With PBE, we obtain for monoclinic Ga3AlO6 in Cm, #8 an effective mass of electrons of 0.28 m_e. Calculations on orthorhombic Ba2CaTi3O9 in Cmmm, #65 with AM05 yield an effective mass of electrons of 0.54 m_e. Calculations on monoclinic lutetium orthotantalate in P21, #4 with SCAN yield an effective mass of electrons of 1.76 m_e. Calculations on o-hafnium(IV) oxide in Pca21, #29 with AM05 yield an effective mass of electrons of 1.82 m_e. With PBE, we obtain for orthorhombic YGaAlN3 in Imm2, #44 (lattice parameters set to InGaAlN3 values) an effective mass of electrons of 0.43 m_e. With rSCAN, we obtain for GeSi2O6 in C222 an effective mass of electrons of 0.54 m_e. With rev-vdW-DF2, we obtain for monoclinic PbGeO2 in Cm, #8 (2 GPa) an effective mass of electrons of 0.44 m_e. Calculations on tetragonal Ba4PbSn5O15 in P4/mmm, #123 (sheared by +6.75% between the [100] and [001] axes) with r²SCAN yield an effective mass of electrons of 0.22 m_e. Calculations on rhombohedral Sc3GaO6 in R3, #146 (biaxial ε∥ = -1.5%, (11-20) plane) with vdW-DF (remark: doubtful) yield an effective mass of electrons of 1.91 m_e. With GLLB-SC, we obtain for monoclinic zirconium chloride in P2/c, #13 an effective mass of electrons of 2.96 m_e. Calculations on trigonal MgB2Cl8 in P-3m1, #164 (lattice parameters set to MgB2Br8 values) with PBE+D3(BJ) (remark: doubtful) yield an effective mass of electrons of 0.81 m_e. Calculations on trigonal W2Mo2Se3Te5 in P3m1, #156 ([0001] axis strained uniaxially by -2%) with GLLB-SC yield an effective mass of electrons of 0.44 m_e. With PBE, we obtain for trigonal Mg4Sb2O9 in P-3c1, #165 an effective mass of electrons of 0.34 m_e. Calculations on orthorhombic Al4PAs3 in Pmm2, #25 (biaxial ε∥ = +0.75%, (001) plane) with PBEsol (remark: doubtful) yield an effective mass of electrons of 0.30 m_e. With PBE, we obtain for orthorhombic CsCdClI2 in Pmmm, #47 (biaxial ε∥ = +0.5%, (010) plane) (remark: doubtful) an effective mass of electrons of 0.26 m_e. With LDA, we obtain for trigonal MgZn5O6 in P3m1, #156 (lattice parameters set to CdZn5O6 values) an effective mass of electrons of 0.16 m_e. With PBEsol, we obtain for hexagonal tin monocarbide in P63mc, #186 (sheared by +3% between the [1-100] and [11-20] axes) an effective mass of electrons of 0.08 m_e. With LDA, we obtain for MgCdZn2Te4 in Cm an effective mass of electrons of 0.08 m_e. With PBEsol, we obtain for SnO2 in P3221 an effective mass of electrons of 0.31 m_e. In experiments on SnO2 (P42/mnm), the electron mass is 0.3 m_e (density-of-states). With PBEsol, we obtain for monoclinic Mg5Se2Te3 in Cm, #8 an effective mass of electrons of 0.17 m_e. Calculations on InGa3Al2P6 in Cm with PBEsol yield an effective mass of electrons of 0.12 m_e. Calculations on a sheet of ZrSe2 with r²SCAN yield an effective mass of electrons of 0.42 m_e. With GLLB-SC, we obtain for trigonal HgCd3S4 in P3m1, #156 an effective mass of electrons of 0.13 m_e. With rVV10, we obtain for rhombohedral Sc2InGaSe6 in R3, #146 (+2% biaxial strain parallel to (0001), zero out-of-plane strain) (remark: doubtful: the gap is so narrow that the bands may be inverted) an effective mass of electrons of 0.42 m_e. Calculations on trigonal InGa3S4 in P3m1, #156 with LDA (remark: doubtful) yield an effective mass of electrons of 0.17 m_e. Calculations on trigonal Ga5Al3Se8 in P3m1, #156 (biaxial ε∥ = +2%, (0001) plane) with PBE+D3(BJ) yield an effective mass of electrons of 0.13 m_e. Calculations on orthorhombic GaAlPSb in Pmm2, #25 with PBE (remark: doubtful: the gap is so narrow that the bands may be inverted) yield an effective mass of electrons of 0.15 m_e. Calculations on orthorhombic ScBN2 in Pmm2, #25 with LDA (remark: doubtful: the gap is so narrow that the bands may be inverted) yield an effective mass of electrons of 0.52 m_e. With PBEsol, we obtain for orthorhombic Al5B2P7 in Imm2, #44 an effective mass of electrons of 0.34 m_e. With SCAN, we obtain for rhombohedral CaB2PtO6 in R-3, #148 an effective mass of electrons of 2.40 m_e. Calculations on MgZn6O7 in C2/m (-2.4% uniaxial strain along [010]) with PBEsol yield an effective mass of electrons of 0.21 m_e. Calculations on trigonal GaSc2N3 in P3m1, #156 with PBE yield an effective mass of electrons of 0.25 m_e.